Computed values

With PBEsol, we obtain for an unsupported (0001) film with a thickness of 1.19 nm, made of Co (P6_3/mmc) (6 layers of atoms, upper face decorated with ordered hydrogen adatoms at an areal density of 9.6 nm⁻²) a largest atomic moment, m_max of 1.69 μ_B, a lowest site magnetic moment (largest moment taken as positive) of -0.02 μ_B and a signed sum of atomic magnetic moments in the 13-atom cell of 19.07 μ_B.
With PBEsol on rescaled r2SCAN geometries, we obtain for an unsupported (100) film with a thickness of 1.28 nm, made of Ni1 Si1 (Pnma) (20 atomic layers thick, terminated on each side by Si 0.87 Å above the next Ni plane before relaxation, ordered top-side N adsorption at 5.4×10¹⁴ atoms/cm²) (remark: partly reconstructed from the ideal cut; functionals differ widely on its moments) a largest atomic moment, m_max of 0.00 μ_B.
With r²SCAN, we obtain for a free-standing 0.98 nm thick (100) film of Nb3Al (Pm-3n) (7 atomic layers, both faces Al/Nb-terminated) (remark: magnetic here, unlike the bulk, perhaps spuriously; functionals differ widely on its moments) a largest atomic moment, m_max of 0.24 μ_B, a lowest site magnetic moment (largest moment taken as positive) of -0.04 μ_B and a signed sum of atomic magnetic moments in the 15-atom cell of 0.83 μ_B.
With r²SCAN, we obtain for brittle cleavage parallel to the (100) crystallographic plane of Cd1 Te1 (F-43m) (complementary Te- and Cd-terminated surfaces, initial interplanar distance 1.64 Å at the cleavage plane) a largest site magnetic moment with the two halves pulled rigidly apart by 1.9 Å of 0.21 μ_B, a largest site magnetic moment with the two halves pulled rigidly apart by 2.6 Å of 0.35 μ_B and a largest site magnetic moment with the two halves pulled rigidly apart by 3.6 Å of 0.41 μ_B.